Calculated properties

Calculations on trigonal SnSiGe<sub>2</sub> (P3m1) (+3% equibiaxial strain in (0001), other strain components zero) with GFN1-xTB (tight binding) yield a lowest Γ-point phonon frequency excluding acoustic modes (imaginary reported as negative) of 48.97 cm^-1.

Calculations on Al2 Ga1 In1 S6 (P$\bar{3}$m1, trigonal) with DFT-PBEsol yield a directionally averaged hole effective mass (harmonic mean) of 0.307 mₑ.

With DFT (LDA), we obtain for B4 ZnO (under +1.5% shear between [11-20] and [0001]) an avg. NN distance r<sub>NN</sub> of 1.950 Å, a d<sub>min</sub>(Zn–first shell) of 1.950 Å and a longest Zn–X distance (X = first-shell neighbor) of 1.956 Å.

With DFT-PBEsol, we obtain for orthorhombic cobalt nickel boride CoNiB (Ima2) a density of states within about 0.2 eV of the Fermi energy of 1.107 states/eV per atom, a spin polarization ratio near the Fermi energy of -46.50 % and a maximum local spin moment of 0.673 μB.

Calculations on orthorhombic MnFeCo<sub>2</sub>Ni<sub>4</sub> intermetallic (Pmm2) (ε<sub>biax</sub> = -0.5% in the (010) plane) with DFT-PBE yield a length of lattice vector a of 3.535 Å, a b-axis length of 3.586 Å, a c-axis lattice parameter of 7.067 Å, a crystal density of 8.590 g/cm³, an avg. NN distance r<sub>NN</sub> of 2.482 Å and a d<sub>min</sub>(Fe–first shell) of 2.471 Å.

With CHGNet 0.3.0 (machine-learned potential), we obtain for A-type Y<sub>2</sub>O<sub>3</sub> (P-3m1) (ε<sub>biax</sub> = +1% in the (10-10) plane) an E<sub>strain</sub> of 0.263 meV atom⁻¹ and an average in-plane stress (tensile positive) of 0.388 GPa.

Calculations on MnS2 (Pnma) (-0.8% biaxial strain in the (001) plane) with PET-OMat-S (machine-learned potential) (remark: doubtful: it relaxed to a cell whose proportions differ from the given one's by over 8%) yield an E<sub>strain</sub> of 0.909 meV atom⁻¹ and an average in-plane stress (tensile positive) of -1.008 GPa.

Calculations on cubic Al (Fm-3m) with DFT-PBEsol yield a Fermi-level density of states of 0.413 states/eV per atom and an average v<sub>F</sub> of 14.32 10⁵ m/s.

Calculations on B20 MnGe (ε<sub>biax</sub> = -0.75% in the (001) plane) with MACE-MPA-0 (machine-learned potential) yield an atomic volume of 13.3 Å³ per atom.

With DFT-PBE, we obtain for Fe9PtNi2 (P4/mmm) a net magnetic moment μ of 2.11 μB/atom.

Calculations on TiMnSi2 (P21) (-0.5% uniaxial strain along [001]) with DFT-PBEsol yield a net magnetic moment μ of 0.12 μB/atom.

With DFT-PBEsol, we obtain for monoclinic cobalt zinc oxide CoZn<sub>3</sub>O<sub>4</sub> (Pm) a maximum local spin moment of 2.222 μB.